Within DFT (r2SCAN), the (010) surface of Mg4NiIn [Immm] (no spin) is found to have a surface energy of 0.78 J/m².
The (210) facet of BeN4Si2Zn [Pc, #7] was studied in DFT (r2SCAN), where its surface energy equals 2.29 J/m².
BaCrN2 [P4/nmm, #129] was studied in DFT (r2SCAN), where its volume equals 15.0 Å³ per atom.
Within DFT (r2SCAN), NZr2 [P42/mnm, #136] is found to have a bulk modulus of 184 GPa.
Within hybrid DFT (HSE06), As2Ge5Te8 [P-3m1, #164] is found to have a calculated least direct gap of 0.34 eV.
Within DFT (r2SCAN), Hf5In [Cmmm, #65] is found to have an energy of formation of -0.10 eV per atom.
Within AMSET without the carriers' screening of phonons (r2SCAN's bands fitted to HSE06's, with spin-orbit coupling), HfSe2 [P-3m1] is found to have a mobility of holes at 600 K by AMSET of 20 cm²/(V s), a peak power factor with holes at 600 K by AMSET of 8.8 μW/(cm K²), a Seebeck coefficient with 10¹⁹ holes per cm³ at 600 K by AMSET of 330 μV/K, a peak figure of merit with holes at 600 K for an assumed lattice of 0.34, a mobility of holes at 600 K by AMSET along the second-best axis of 14 cm²/(V s) and a rate at which polar phonons scatter holes in the pure crystal at 600 K of 195.4 per ps.
Within DFT (r2SCAN), BaGa4O7 [C2/c] is found to have a lattice thermal conductivity in r2SCAN at 300 K in the best direction of 6.18 W/(m K).
MgHf2N3 [Pnma] was studied in DFT (r2SCAN), where its least plasma energy over polarisations equals 4.27 eV, its ratio of the second-greatest to the greatest of the three principal plasma energies equals 0.74, its share of sunlight that a flat surface absorbs equals 45 %, its transmittance of daylight through a film 10 nm thick equals 83 %, its plasmonic quality −ε1/ε2 at 633 nm equals 0.89 and its reflectance at 633 nm equals 50 %.
Ti3PtN [R-3c] was studied in DFT (r2SCAN), where its volume equals 13.6 Å³ per atom.
GaSr2 [C2/m, #12] was studied in r2SCAN+rVV10, where its energy of formation equals -0.32 eV per atom.
stannite CdCu2SiTe4 [I-42m, #121] was studied in DFT (r2SCAN), where its lattice thermal conductivity along a at 300 K by the Boltzmann equation in r2SCAN equals 5.32 W/(m K), its lattice thermal conductivity along b at 300 K by the Boltzmann equation in r2SCAN equals 5.32 W/(m K), its lattice thermal conductivity along c at 300 K by the Boltzmann equation in r2SCAN equals 4.11 W/(m K), its free path beyond which half of the heat is carried at 300 K by the Boltzmann equation in r2SCAN equals 117.2 nm, its mean lattice thermal conductivity with one isotope of each element at 300 K by the Boltzmann equation in r2SCAN equals 5.00 W/(m K) and its share of the heat-carrying phonons' scattering that is by four-phonon collisions at 300 K by the Boltzmann equation in r2SCAN equals 17.0 %.